compound; symmetry; system; functional; remark; result
TiNiGe; Pnma, No. 62; uniaxial strain ∥ [010]: +2%, transverse dimensions constant; MACE-MPA-0 (machine-learned potential); -; lowest zone-centre optic mode frequency (negative when imaginary) 83.11 1/cm
Mo2O3; R-3c, No. 167; -; r2SCAN; -; lowest zone-centre optic mode frequency (negative when imaginary) 237.0 1/cm
CoRuAu2; I-4m2, No. 119; constrained to the RuRhAu2 lattice; SevenNet-0 (machine-learned potential); -; lowest zone-centre optic mode frequency (negative when imaginary) -77.20 1/cm
YZnNiSn2; I-4m2, No. 119; -; PBEsol; -; lowest zone-centre optic mode frequency (negative when imaginary) -54.17 1/cm
YZn2AlSi; Imm2, No. 44; -; HSEsol; -; lowest zone-centre optic mode frequency (negative when imaginary) 91.25 1/cm
ordered W0.5Mo0.5Pt; P4/mmm, No. 123; -; PBEsol; -; lowest zone-centre optic mode frequency (negative when imaginary) 94.48 1/cm
Ta2CrRh9; P-3m1, No. 164; -; PET-OMat-S (machine-learned potential); -; lowest zone-centre optic mode frequency (negative when imaginary) 97.57 1/cm
Sn3Ge11; R3m, No. 160; -; PBEsol; "metallic, and in good metals electrons carry most of the heat; the lattice part leaves out scattering by electrons, so may be too high"; "lowest zone-centre optic mode frequency (negative when imaginary) 29.52 1/cm; mean κ_lat (T = 300 K) 17.36 W m-1 K-1; phonon thermal conductivity κph in the plane normal to c at 300 K 19.27 W m-1 K-1; lattice thermal conductivity κL along c at 300 K 13.53 W m-1 K-1; lattice thermal conductivity (κxx + κyy + κzz)/3 at 300 K with one isotope per element 18.71 W m-1 K-1"
TaC; Cmcm, No. 63; constrained to the TaB lattice; PET-MAD-S 1.6 (machine-learned potential); -; lowest zone-centre optic mode frequency (negative when imaginary) 120.2 1/cm
Hf2ZnGa3; R-3m, No. 166; -; PBEsol; -; "lowest zone-centre optic mode frequency (negative when imaginary) 72.50 1/cm; phonon resistivity ρph perpendicular to c at T = 300 K 20.57 uOhm cm; phonon contribution to the c-axis resistivity at 300 K 23.78 uOhm cm; electron-phonon coupling constant λ 0.160; electron mean free path (EMFP) at 300 K 10.54 nm"
WGe; P4/nmm, No. 129; -; WC; -; lowest zone-centre optic mode frequency (negative when imaginary) 137.8 1/cm
ZrAgGa2; P4/mmm; -1.5% biaxial strain in the (001) plane; r2SCAN; -; lowest zone-centre optic mode frequency (negative when imaginary) 89.27 1/cm